formula, space group, system, functional, result
SrTe, R3m, -, TM, atomic volume 37.1 A^3/atom
ordered Si0.5Sn0.5O2, P21/c, -, PET-OMAD-S (machine-learned potential), atomic volume 9.8 A^3/atom
ZnSeF, C2, +1.6% biaxial strain in the (001) plane, MACE-MPA-0+D3(BJ) (machine-learned potential), minimum optical phonon frequency ω_min at the Γ point (imaginary modes negative) 76.46 cm⁻¹
Hg2BeSSe2, P3m1, -, DFT-PBEsol, ΔHf -0.31 eV/atom
Ti2SSe3, Pm, +1.5% uniaxial strain along [100], r²SCAN+D3(BJ), minimum optical phonon frequency ω_min at the Γ point (imaginary modes negative) -56.58 cm⁻¹
Mg2YN, R-3m, -, DFT-PBEsol, ΔHf -0.34 eV/atom
Ta2CdC, P63/mmc, -, DFT-PBEsol, atomic volume 15.2 A^3/atom
ordered W0.75Mo0.25C, P-6m2, -, DFT-PBEsol, "stiffness matrix element C33 964.8 GPa; stiffness matrix element C44 309.7 GPa; Poisson's ratio (Voigt–Reuss–Hill average) 0.210; polycrystalline longitudinal elastic wave velocity vl 7.465 km s⁻¹; speed of sound (shear waves, polycrystal) 4.524 km s⁻¹; Debye temperature from elastic wave velocities 685.1 K"